{"compound": "Ag8Ge", "space_group": "I4/mmm, tetragonal", "system": "(100) slab, 17.2 Å film", "method": "DFT (PBEsol)", "surface energy γ [J m-2]": 1.14}
{"compound": "RuB", "space_group": "I41md, tetragonal", "system": "(110) slab, 9.0 Å film", "method": "DFT (PBEsol)", "surface energy γ [J m-2]": 3.05}
{"compound": "Sc4Ir2Rh", "space_group": "R-3m", "system": "(0001) surface, 14.6 Å film", "method": "HSE12s", "remark": "doubtful: it includes the strain energy of another functional's geometry", "surface energy γ [J m-2]": 1.17}
{"compound": "L12 AuCu3", "space_group": "Pm-3m", "system": "(311) surface, 4.5 Å film", "method": "EAM (force field)", "surface energy γ [J m-2]": 1.52}